Computed values

| Formula | Space group | System | Theory | Result |
|---|---|---|---|---|
| gas-phase ligand exchange MnCp2 + AlH3 → MnHCp + AlH2Cp | - | - | ωB97X-D3(BJ) | length of the newly formed Mn–H bond in the first product 1.66 Å; MBO of the newly formed Mn–H bond in product 1 0.98; Hirshfeld charge of Mn in the first product 0.33 e; new Al–C bond length in the second product 2.23 Å; Mayer bond order of the second product's new aluminum–carbon bond 1.88; net charge on Al in the second product from Hirshfeld population analysis 0.40 e |
| molybdenum (Mo) | Im$\bar{3}$m, No. 229 | Mn-H pair (Mn on Mo's site and interstitial H), 108 atoms in the defect-free supercell | r²SCAN | Mn–H distance in the lowest-energy configuration found 1.75 Å |